Computed values

[PBE0-D3(BJ)//ωB97X-D3(BJ)] dissociation of gaseous C2H6 into two CH3 fragments, parent molecule: ethane (remark: not checked against measurements): BDE(0 K) = 3.75 eV
[scalar-relativistic r²SCAN] an isolated pair of neutral Ge and Re atoms, lowest electronic state found, relative to the separate atoms (remark: not checked against measurements): pair interaction energy at an interatomic distance of 0.35 Å = 8288.5 eV, pair interaction energy at an interatomic distance of 0.4 Å = 5627.6 eV, pair interaction energy at an interatomic distance of 0.45 Å = 3956.3 eV, pair interaction energy at an interatomic distance of 0.5 Å = 2843.9 eV, pair interaction energy at an interatomic distance of 0.6 Å = 1493.5 eV, pair interaction energy at an interatomic distance of 0.7 Å = 817.4 eV